DFT results

formula; symmetry; system; method; theoretical energy gap [eV]; expt.
HgSe; Pmn21; (100) surface, 3.9 Å film; HSE06 hybrid DFT; 1.7; bulk HgSe (F-43m): band gap = 0.0 eV (zero-gap material)